Stillinger-Weber (force field) run on monoclinic CdHg₂Te₄Zn (Cm) finished: bulk modulus K = 45 GPa
HSE06 run on tetragonal Ag₂Al₃Co (P4/mmm) finished: bulk modulus K = 116 GPa